First-principles data

According to hybrid DFT (HSE06), FrYSe<sub>2</sub> (francium yttrium selenide) (R-3m, rhombohedral) has a lowest Γ-point phonon frequency excluding acoustic modes (imaginary reported as negative) of 46.39 cm⁻¹.
At the r2SCAN+D3(BJ) level, MgHgO<sub>2</sub> (magnesium mercury oxide) (R-3m, rhombohedral) shows a lowest Γ-point phonon frequency excluding acoustic modes (imaginary reported as negative) of 134.3 cm⁻¹, a direction-averaged optical dielectric constant of 4.893, an isotropically averaged refractive index n(λ → ∞) of 2.212 and a refractive index difference n<sub>e</sub> − n<sub>o</sub> of 0.249.
According to DFT (PBEsol), Zn<sub>4</sub>Rh<sub>2</sub>GeSi (P-6m2, hexagonal) has a lowest Γ-point phonon frequency excluding acoustic modes (imaginary reported as negative) of 75.81 cm⁻¹, a phonon-limited basal-plane resistivity at room temperature of 13.23 μΩ-cm, a ρ<sub>ph</sub>(300 K) along c of 98.61 μΩ-cm, a λ<sub>ep</sub> of 0.457 and a mean free path of electrons at room temperature of 8.922 nm.
At the GFN1-xTB (tight binding) level, InGa<sub>2</sub>AlAs<sub>4</sub> (indium gallium aluminum arsenide) (P3m1, trigonal) shows a lowest Γ-point phonon frequency excluding acoustic modes (imaginary reported as negative) of 11.00 cm⁻¹.
At the DFT (PBEsol) level, Pb5CdS6 (C2/m) shows a lowest Γ-point phonon frequency excluding acoustic modes (imaginary reported as negative) of 47.93 cm⁻¹.
According to DFT (PBEsol), In4NP2As (Cm) has a lowest Γ-point phonon frequency excluding acoustic modes (imaginary reported as negative) of 46.90 cm⁻¹.
According to DFT (r2SCAN), LiCsTeO<sub>4</sub> (F-43m, cubic) has a lowest Γ-point phonon frequency excluding acoustic modes (imaginary reported as negative) of -97.81 cm⁻¹, a direction-averaged optical dielectric constant of 2.369, an isotropically averaged refractive index n(λ → ∞) of 1.539 and a refractive index difference n<sub>e</sub> − n<sub>o</sub> of 0.000.
According to SevenNet-l3i5 (machine-learned potential), intermetallic VCrPt<sub>4</sub> (Pmmm, orthorhombic) (+3% uniaxial strain along [010]) has a lowest Γ-point phonon frequency excluding acoustic modes (imaginary reported as negative) of 45.10 cm⁻¹.